DFT results

r2SCAN+rVV10 run on GaBi (Fm-3m) finished: mean Bader basin volume (Ga) = 20.3 Å³, mean Bader basin volume (Bi) = 31.0 Å³
r2SCAN run on K2PaIr3O12 (C2) finished: mean Bader basin volume (K) = 23.7 Å³, mean Bader basin volume (Pa) = 15.8 Å³, mean Bader basin volume (Ir) = 10.7 Å³, mean Bader basin volume (O) = 15.0 Å³
r2SCAN run on MnPd5Bi (P4/mmm) finished: log moment slope with log volume = 0.16, hydrostatic bulk modulus = 135 GPa
r2SCAN+rVV10 shifted to the HSE06 gap run on C12H14N4S2 (P-1) finished: refractive index at long wavelengths = 1.80, electronic permittivity = 3.22, refractive index at 589 nm = 1.84, birefringence at long wavelengths = 0.411, birefringence at 589 nm = 0.467, Abbe number = 23